First-principles data

ωB97M-V/SMD//B3LYP-D4 with no outer waters run on binding of C₆H₄O₂²⁻ to [Cr(C₆H₄O₂)(H₂O)₄]⁺ in water to give [Cr(C₆H₄O₂)₂(H₂O)₂]⁻ and 2 H₂O, ligand, in any protonation state: catecholate (remark: this method missed its lab check; the method's mean absolute error on like measurements is 9.3 log units) finished: log10 of the binding constant at 25 °C = 31.4, standard Gibbs energy of reaction at 25 °C = -179.1 kJ/mol
PBE0-D3(BJ)/SMD//B3LYP-D4 with no outer waters run on complex formation step Cu(C₂H₄NO₂)₂(H₂O) + C₂H₄NO₂⁻ ⇄ Cu(C₂H₄NO₂)₃⁻ + H₂O in aqueous medium, ligand, in any protonation state: glycinate (remark: the same calculation in ωB97M-V/SMD missed its lab check; the method's mean absolute error on like measurements is 10.0 log units) finished: log10 of the binding constant at 25 °C = 2.1
ωB97M-V/C-PCM//B3LYP-D4 with no outer waters run on the aqueous equilibrium [Zn(H2O)6]²⁺ + C4H13N3 ⇌ [Zn(C4H13N3)(H2O)3]²⁺ + 3 H2O, ligand, in any protonation state: diethylenetriamine (remark: the same calculation in ωB97M-V/SMD missed its lab check) finished: log10 of the binding constant at 25 °C = 20.3
ωB97M-V/C-PCM//B3LYP-D4 with no outer waters run on the aqueous equilibrium [Ga(C6H5N3)(H2O)5]³⁺ + C6H5N3 ⇌ [Ga(C6H5N3)2(H2O)4]³⁺ + H2O, ligand, in any protonation state: benzotriazole (remark: the same calculation in ωB97M-V/SMD missed its lab check) finished: log10 of the binding constant at 25 °C = 4.9
ωB97M-V/SMD//B3LYP-D4 with 12 explicit outer waters run on reaction [Rh(H₂O)₆]³⁺ + NO₃⁻ ⇌ [Rh(NO₃)(H₂O)₅]²⁺ + H₂O in aqueous solution, ligand, in any protonation state: nitrate (remark: this method missed its lab check; the method's mean absolute error on like measurements is 2.5 log units) finished: log10 of the binding constant at 25 °C = 0.7, standard Gibbs energy of reaction at 25 °C = -3.9 kJ/mol
ωB97M-V/C-PCM//B3LYP-D4 with no outer waters run on reaction [Zn(H₂O)₆]²⁺ + C₁₀H₈N₂ ⇌ [Zn(C₁₀H₈N₂)(H₂O)₄]²⁺ + 2 H₂O in aqueous solution, ligand, in any protonation state: 2,2′-bipyridine (remark: the same calculation in ωB97M-V/SMD missed its lab check) finished: log10 of the binding constant at 25 °C = 11.1
PBE0-D3(BJ)/SMD//B3LYP-D4 with 12 explicit outer waters run on formation of [VO(NH₂OH)(H₂O)₄]²⁺ from [VO(H₂O)₅]²⁺ and NH₂OH in aqueous solution with release of H₂O, ligand, in any protonation state: hydroxylamine (remark: the same calculation in ωB97M-V/SMD missed its lab check; the method's mean absolute error on like measurements is 3.3 log units; a structure keeps a stray imaginary mode) finished: log10 of the binding constant at 25 °C = 4.2
ωB97M-V/SMD//B3LYP-D4 with 12 explicit outer waters run on binding of the H₂PO₄⁻ anion to [VO(H₂O)₅]²⁺ yielding [VO(H₂PO₄)(H₂O)₄]⁺ + H₂O in water, ligand, in any protonation state: phosphate (remark: this method missed its lab check; the method's mean absolute error on like measurements is 2.5 log units; a structure keeps a stray imaginary mode) finished: log10 of the binding constant at 25 °C = 2.1, standard Gibbs energy of reaction at 25 °C = -12.3 kJ/mol
LC-ωPBE-D3(BJ)/SMD//B3LYP-D4 with no outer waters run on complex formation step Au(C₂H₃N₃)(OH) + C₂H₂N₃⁻ ⇄ Au(C₂H₂N₃)₂⁻ + H₂O in aqueous medium, ligand, in any protonation state: 1,2,4-triazole (remark: the same calculation in ωB97M-V/SMD missed its lab check; the method's mean absolute error on like measurements is 10.4 log units) finished: log10 of the binding constant at 25 °C = 14.9
ωB97M-V/SMD//B3LYP-D4 with no outer waters run on reaction [Ce(H₂O)₈]³⁺ + C₃H₆NO₂⁻ ⇌ [Ce(C₃H₆NO₂)(H₂O)₆]²⁺ + 2 H₂O in aqueous solution, ligand, in any protonation state: β-alaninate (remark: this method missed its lab check; the method's mean absolute error on like measurements is 9.3 log units) finished: log10 of the binding constant at 25 °C = 9.6, standard Gibbs energy of reaction at 25 °C = -54.7 kJ/mol
LC-ωPBE-D3(BJ)/SMD//B3LYP-D4 with no outer waters run on the aqueous equilibrium [Ce(C2O4)2(H2O)4]⁻ + C2O4²⁻ ⇌ [Ce(C2O4)3(H2O)2]³⁻ + 2 H2O, ligand, in any protonation state: oxalate (remark: the same calculation in ωB97M-V/SMD missed its lab check; the method's mean absolute error on like measurements is 10.4 log units) finished: log10 of the binding constant at 25 °C = 8.2
PBE0-D3(BJ)/SMD//B3LYP-D4 with 12 explicit outer waters run on complexation reaction [Al(H₂O)₆]³⁺ + C₈H₄O₄²⁻ = [Al(C₈H₄O₄)(H₂O)₄]⁺ + 2 H₂O in water, ligand, in any protonation state: phthalate (remark: the same calculation in ωB97M-V/SMD missed its lab check; the method's mean absolute error on like measurements is 3.3 log units) finished: log10 of the binding constant at 25 °C = 6.9
LC-ωPBE-D3(BJ)/SMD//B3LYP-D4 with no outer waters run on binding of C₂O₄²⁻ to [Bi(C₂O₄)(H₂O)₆]⁺ in water to give [Bi(C₂O₄)₂(H₂O)₃]⁻ and 3 H₂O, ligand, in any protonation state: oxalate (remark: the same calculation in ωB97M-V/SMD missed its lab check; the method's mean absolute error on like measurements is 10.4 log units) finished: log10 of the binding constant at 25 °C = 16.6
ωB97M-V/SMD//B3LYP-D4 with 12 explicit outer waters plus a DLPNO-CCSD(T) correction found without them run on complexation reaction [Ir(H₂O)₆]³⁺ + C₃H₂O₄²⁻ = [Ir(C₃H₂O₄)(H₂O)₄]⁺ + 2 H₂O in water, ligand, in any protonation state: malonate (remark: the same calculation in ωB97M-V/SMD missed its lab check; the method's mean absolute error on like measurements is 2.3 log units) finished: log10 of the binding constant at 25 °C = 17.5
PBE0-D3(BJ)/SMD//B3LYP-D4 with 12 explicit outer waters run on [CuBr(H₂O)₄]+ + Br- = [CuBr₂(H₂O)₃] + H₂O (aqueous) (remark: the same calculation in ωB97M-V/SMD missed its lab check; the method's mean absolute error on like measurements is 3.3 log units) finished: log10 of the binding constant at 25 °C = 1.1
ωB97M-V/SMD//B3LYP-D4 with no outer waters run on binding of the C₂H₃O₂⁻ anion to [Y(C₂H₃O₂)(H₂O)₆]²⁺ yielding [Y(C₂H₃O₂)₂(H₂O)₅]⁺ + H₂O in water, ligand, in any protonation state: acetate (remark: this method missed its lab check; the method's mean absolute error on like measurements is 9.3 log units) finished: log10 of the binding constant at 25 °C = 8.3, standard Gibbs energy of reaction at 25 °C = -47.2 kJ/mol
r²SCAN-D4/SMD//B3LYP-D4 with no outer waters run on the aqueous equilibrium [Cu(C6H5N3)(H2O)5]²⁺ + C6H5N3 ⇌ [Cu(C6H5N3)2(H2O)4]²⁺ + H2O, ligand, in any protonation state: benzotriazole (remark: the same calculation in ωB97M-V/SMD missed its lab check; the method's mean absolute error on like measurements is 10.1 log units; a structure keeps a stray imaginary mode) finished: log10 of the binding constant at 25 °C = 2.4
PBE0-D3(BJ)/SMD//B3LYP-D4 with 12 explicit outer waters run on aqueous complexation of [Ba(H₂O)₉]²⁺ by C₆H₅O₇³⁻ yielding [Ba(C₆H₅O₇)(H₂O)₅]⁻ plus 4 H₂O, ligand, in any protonation state: citrate (remark: the same calculation in ωB97M-V/SMD missed its lab check; the method's mean absolute error on like measurements is 3.3 log units) finished: log10 of the binding constant at 25 °C = 8.6
PBE0-D3(BJ)/SMD//B3LYP-D4 with no outer waters run on reaction [Rh(H₂O)₆]³⁺ + C₂H₇NO ⇌ [Rh(C₂H₇NO)(H₂O)₄]³⁺ + 2 H₂O in aqueous solution, ligand, in any protonation state: ethanolamine (remark: the same calculation in ωB97M-V/SMD missed its lab check; the method's mean absolute error on like measurements is 10.0 log units; a structure keeps a stray imaginary mode) finished: log10 of the binding constant at 25 °C = 19.3
PBE0-D3(BJ)/SMD//B3LYP-D4 with 12 explicit outer waters run on [Ir(H₂O)₆]³⁺ + C₃H₄N₂ ⇌ [Ir(C₃H₄N₂)(H₂O)₅]³⁺ + H₂O in water, ligand, in any protonation state: imidazole (remark: the same calculation in ωB97M-V/SMD missed its lab check; the method's mean absolute error on like measurements is 3.3 log units; a structure keeps a stray imaginary mode) finished: log10 of the binding constant at 25 °C = 12.7
ωB97M-V/SMD//B3LYP-D4 with no outer waters run on formation of [Cd(C₂H₃N₃)₂(H₂O)₄]²⁺ from [Cd(C₂H₃N₃)(H₂O)₅]²⁺ and C₂H₃N₃ in aqueous solution with release of H₂O, ligand, in any protonation state: 1,2,4-triazole (remark: this method missed its lab check; the method's mean absolute error on like measurements is 9.3 log units) finished: log10 of the binding constant at 25 °C = 0.1, standard Gibbs energy of reaction at 25 °C = -0.6 kJ/mol
PBE0-D3(BJ)/SMD//B3LYP-D4 with 12 explicit outer waters run on aqueous reaction [Sc(SO₄)(H₂O)₅]+ + SO₄2- ⇄ [Sc(SO₄)₂(H₂O)₄]- + H₂O, ligand, in any protonation state: sulfate (remark: the same calculation in ωB97M-V/SMD missed its lab check; the method's mean absolute error on like measurements is 3.3 log units) finished: log10 of the binding constant at 25 °C = 3.8
ωB97M-V/C-PCM//B3LYP-D4 with no outer waters run on reaction [Fe(C₂H₈N₂)(H₂O)₄]²⁺ + C₂H₈N₂ ⇌ [Fe(C₂H₈N₂)₂(H₂O)₂]²⁺ + 2 H₂O in aqueous solution, ligand, in any protonation state: ethylenediamine (remark: the same calculation in ωB97M-V/SMD missed its lab check) finished: log10 of the binding constant at 25 °C = 11.1
PBE0-D3(BJ)/SMD//B3LYP-D4 with 12 explicit outer waters run on [Pt(H₂O)₄]²⁺ + C₁₀H₁₂N₂O₈⁴⁻ ⇌ [Pt(C₁₀H₁₂N₂O₈)]²⁻ + 4 H₂O (aq), ligand, in any protonation state: ethylenediaminetetraacetate (remark: the same calculation in ωB97M-V/SMD missed its lab check; the method's mean absolute error on like measurements is 3.3 log units) finished: log10 of the binding constant at 25 °C = 37.9